r²SCAN+rVV10 gives the (0001) facet of Ta4Mo intermetallic (space group R-3m) (14.1 Å film) a N(E) within ~0.2 eV of EF of 1.194 states/eV per atom.

DFT (PBEsol) predicts that a (110) slab of Y3Pt2Ni intermetallic (about 12 Å thick ({110} on the underlying cubic axes)) has a N(E) within ~0.2 eV of EF of 0.663 states/eV per atom.

DFT (PBEsol) predicts that a (101) slab of Pd4Ag3 intermetallic (about 8 Å thick ({771} on the underlying cubic axes), with Mg for the outermost Ag) has a N(E) within ~0.2 eV of EF of 0.848 states/eV per atom.

DFT (PBEsol) gives the (010) surface of Au2GaSn2 (space group Cmc21) (19.4 Å film) a N(E) within ~0.2 eV of EF of 0.292 states/eV per atom.

DFT (PBEsol) predicts that the (110) facet of Pt4PdZn5 intermetallic (space group P4/mmm) (4.0 Å film) has a N(E) within ~0.2 eV of EF of 0.388 states/eV per atom.

DFT (r2SCAN) gives the (11-20) surface of Co3Ni2Ag (space group P-6m2) (6.4 Å film) a N(E) within ~0.2 eV of EF of 0.845 states/eV per atom, a spin polarization ratio near the Fermi energy of -61.18 % and a largest on-site spin moment of 2.142 Bohr magnetons.

hybrid DFT (HSE06) predicts that the (110) surface of Hf5CoZn4 (space group P4/mmm) (4.6 Å film) has a N(E) within ~0.2 eV of EF of 0.744 states/eV per atom.

r²SCAN+SOC gives the (110) surface of TaNb4CN4 (space group I4mm) (8.8 Å film) a N(E) within ~0.2 eV of EF of 0.438 states/eV per atom.

hybrid DFT (HSE06) gives the (110) facet of Nb2Rh3Zn intermetallic (space group P4/mmm) (6.1 Å film) a N(E) within ~0.2 eV of EF of 0.595 states/eV per atom.

DFT (r2SCAN) gives Y2ScAg intermetallic (space group P4/mmm) a N(E) within ~0.2 eV of EF of 1.484 states/eV per atom and an average band velocity magnitude at EF of 2.314 10⁵ m/s.

r²SCAN+rVV10 gives the (110) facet of MnAu2Zn intermetallic (space group Fm-3m) (8.9 Å film) a N(E) within ~0.2 eV of EF of 0.391 states/eV per atom and a largest on-site spin moment of 4.465 Bohr magnetons.

SOGGA predicts that the (010) facet of HfRh6Al5 intermetallic (space group Cmmm) (6.3 Å film) (remark: doubtful) has a N(E) within ~0.2 eV of EF of 0.712 states/eV per atom.

hybrid DFT (HSE06) gives a (100) slab of Mg2Ir3Zn6 intermetallic (about 9 Å thick (on the ordered crystal's own axes), with In for the outermost Mg) a N(E) within ~0.2 eV of EF of 0.352 states/eV per atom.

optB88-vdW predicts that the (110) facet of Pt3PdNi4 intermetallic (space group P4mm) (9.5 Å film) has a N(E) within ~0.2 eV of EF of 1.581 states/eV per atom, a spin polarization ratio near the Fermi energy of -56.08 % and a largest on-site spin moment of 0.806 Bohr magnetons.

DFT (r2SCAN) gives the (010) facet of Ni2AgSn intermetallic (space group Ama2) (9.6 Å film) a N(E) within ~0.2 eV of EF of 0.755 states/eV per atom.

optB88-vdW predicts that a sheet of HfTa2Se6 (space group C2/m) (1 layer) has a N(E) within ~0.2 eV of EF of 0.528 states/eV per atom.